compound; space group; case; method; remark; result
isolated neutral F–S atom pair; -; lowest-lying state found, unrestricted orbitals; scalar-relativistic r2SCAN; -; "difference between the numbers of majority- and minority-spin electrons at 0.1 Å 1; difference between the numbers of majority- and minority-spin electrons at 0.125 Å 1; difference between the numbers of majority- and minority-spin electrons at 0.15 Å 1; difference between the numbers of majority- and minority-spin electrons at 0.2 Å 1; difference between the numbers of majority- and minority-spin electrons at 0.25 Å 1; difference between the numbers of majority- and minority-spin electrons at 0.3 Å 1"
amorphous 1:1:2 indium-gallium-zinc oxide; -; "In atom (neighbours O at 2.13, 2.22, 2.24, 2.42 and 2.43 Å; H at 1.88 Å; nearest metal Zn at 3.10 Å; 1.88 Å from the defect) at an O vacancy holding one H (charge 0; as H on metal; the missing O was bonded to 2 In and 2 Zn; nearest metals In at 1.9 Å, Zn at 2.0 Å, Zn at 2.2 Å, In at 2.7 Å and Zn at 3.5 Å)"; r2SCAN; "a learned potential made the glass; this form is never the stable one in HSE06"; "s contribution to the local spin moment in the PAW sphere 0.008 electrons; spin-up minus spin-down p occupancy of the atom's PAW sphere 0.007 electrons; d-orbital spin population in the atom's PAW sphere 0.002 electrons"
c-Si; -; divacancy, charge -1, spin 1/2, about Cs symmetry, nucleus: Si with 3 Si at 2.37 to 2.44 Å, 4.36 Å from the atom with the most spin, mean of 2 alike; PBEsol on HSE06 geometries; "the ground state is unsure; may not be the lowest state of this charge; another electronic state than HSE06's; may be spin-contaminated; not the lowest state that a search found"; ∫(ρ↑ − ρ↓) dV over the atom's Voronoi cell 0.094 electrons
a-HfO₂ (6.7 OH/nm²); -; butanal adsorbed, 1.19 nm² supercell; transition-state theory on HSE06-D3(BJ)//r2SCAN+rVV10; "not checked against measurements; one patch of a glass that a learned potential made"; "activation energy for molecular desorption from the Arrhenius equation at 250 °C 1.12 eV; log10(k_des/s⁻¹) for molecular desorption at 150 °C 4.5; log10(k_des/s⁻¹) for molecular desorption at 250 °C 7.0; log10(k_des/s⁻¹) for molecular desorption at 350 °C 8.7; log10(k_des/s⁻¹) for molecular desorption at 450 °C 9.9"
monoclinic (P21/c) Hf0.5Zr0.5O2 with Sr on 3.12% of the cation sites and compensating vacancies on 1.56% of the O sites; -; clamped to the polar phase's (001) plane at +2% biaxial strain, in its own lowest orientation, one quasi-random Zr16Hf15SrO63 cell; r2SCAN+rVV10; -; "Sr effective coordination number 5.7; average first-shell bond length of Sr 2.391 Å; Hf effective coordination number 6.6; average first-shell bond length of Hf 2.121 Å; Zr effective coordination number 6.6; average first-shell bond length of Zr 2.137 Å"
bare TiN(100); -; C atom (bonded to 2 C and O, and to Ti of the surface) of intact adsorbed hexafluoroacetylacetone (enol), coverage 0.86 per nm²; PBEsol ΔSCF on r2SCAN+rVV10 geometries; "not checked against measurements; at best metastable, as a reacted form is lower"; core-level C 1s binding-energy shift (relative to C bonded to O and 2 C in gaseous Hhfac, 1.31, 1.36 and 1.52 Å from its heavy neighbours, after adding the adsorbate-free surface's work function) -5.37 eV
anatase (TiO₂); -; manganese-for-titanium substitution, most stable configuration of each charge state; HSE06; not checked against measurements; "relaxation volume for q = -1, EF at the VBM 1.6 Å³; relaxation volume in charge state -1 with the Fermi level at the conduction band minimum 1.8 Å³"
Al(CH₃CH(CH₃)O)Cl₂ adsorbed on Al-terminated Al₃Ti(110); -; -; optB88-vdW//rev-vdW-DF2; the same calculation in rev-vdW-DF2 missed its lab check; "adsorption energy, with more negative values meaning stronger binding -2.72 eV; formation energy relative to Al(s), CH₄(g), H₂O(g), HCl(g) and H₂(g) -3.74 eV"
dried a-SiO₂ with strained, exposed Si sites and 1.4 free OH/nm²; -; SiH3Cl adsorbed, 1.45 nm² supercell; r2SCAN+rVV10; "not checked against measurements; one patch of a glass that a learned potential made; the slab has a lower form"; adsorption energy for molecular (undissociated) adsorption, negative if favourable -0.49 eV
p(2×1)-O/Mo(110) (0.5 ML, threefold hollow); -; "surface Mo atom (bonded to O and 10 Mo, and to C of the adsorbate; 1.0 Å below the adsorbate-free surface's top heavy atom) beside reacted ZnEt2 (split into C2H5Zn (on Mo) and C2H5 (on Mo)), adsorbate coverage of 0.89 per nm²"; r2SCAN on r2SCAN+rVV10 geometries; other products may be lower; "ground-state q_Bader(Mo) 0.60 e; Q_Bader of Mo (final state, incl. core-hole charge) 0.14 e"
amorphous 3:2:1 indium-gallium-zinc oxide; -; "O atom (bonded to 2 In, 1 Ga and 1 Zn; to 1 In, 1 Ga and 1 Zn without the defect; 2.70 Å from the defect) at interstitial H (charge -1; as H on metal; nearest metals In at 1.7 Å, In at 2.0 Å, Ga at 2.6 Å, Ga at 2.7 Å and Ga at 3.5 Å)"; r2SCAN; "such values missed their lab check; a learned potential made the glass; usually not the lowest form at this charge"; "¹⁷O quadrupole coupling constant (C_Q) -4.00 MHz; η (EFG) 0.67"
ZnInGaO4; R3m; Na on Ga's site, ordered model, charge -2, no free-carrier scattering, 1e20 defects/cm³; HSE06 (partly with r2SCAN force constants) + T-matrix and Boltzmann transport; "the same calculation in r2SCAN missed its lab check on dopants that give free carriers; the defect's scattering is probably a little low; the real, disordered material conducts heat much less well"; "avg. phonon-defect relaxation rate 1/τ_def (f = 0.5 THz) 0.025 ns⁻¹; avg. phonon-defect relaxation rate 1/τ_def (f = 1 THz) 0.36 ns⁻¹; avg. phonon-defect relaxation rate 1/τ_def (f = 1.5 THz) 1.7 ns⁻¹; avg. phonon-defect relaxation rate 1/τ_def (f = 2 THz) 7.4 ns⁻¹; avg. phonon-defect relaxation rate 1/τ_def (f = 3 THz) 48 ns⁻¹; avg. phonon-defect relaxation rate 1/τ_def (f = 4 THz) 43 ns⁻¹"
monoclinic P21/c ZrO₂ with 6.25% cation-site In doping and 1.56% of O sites vacant for charge compensation; -; fully relaxed Zr₃₀In₂O₆₃ supercell, one special quasi-random structure; r2SCAN; not checked against measurements; average ion-clamped dielectric constant ε∞ 4.80
gas-phase dissociative ionization e⁻ + Htriaz → triaz + H⁺ + 2 e⁻; -; parent molecule: 1,3-diisopropyltriazene, triaz: the neutral radical of the 1,3-diisopropyltriazenido ligand; r2SCAN-D4//ωB97X-D3(BJ); -; 0 K thermochemical limit for the reaction 17.17 eV
gaseous LaCl2(SH); -; name: dichloro(sulfanyl)lanthanum; binary-encounter-Bethe (BEB) theory on Hartree-Fock orbitals with an ωB97M-V threshold; "not checked against measurements; Hartree-Fock's electronic state may differ from DFT's"; "⟨σ_ion v⟩ for Maxwellian electrons at kT_e = 2 eV 4.5e-16 m³/s; ⟨σ_ion v⟩ for Maxwellian electrons at kT_e = 3 eV 3.8e-15 m³/s; ⟨σ_ion v⟩ for Maxwellian electrons at kT_e = 5 eV 2.4e-14 m³/s; ⟨σ_ion v⟩ for Maxwellian electrons at kT_e = 10 eV 1.2e-13 m³/s"
Ir; Fm-3m; freestanding 1.09-nm-thick (110)-oriented thin film, 8 ML, T = 300 K, I ∥ [001]; PBEsol on rescaled r2SCAN geometries; "not checked against measurements; a lower magnetic state may have been missed; functionals differ widely on its moments"; "ballistic conductance per unit width at E − EF = -0.2 eV 16.9 G₀/nm; ballistic conductance per unit width at E − EF = -0.1 eV 18.0 G₀/nm; ballistic conductance per unit width at E − EF = +0.1 eV 17.9 G₀/nm; ballistic conductance per unit width at E − EF = +0.2 eV 19.1 G₀/nm"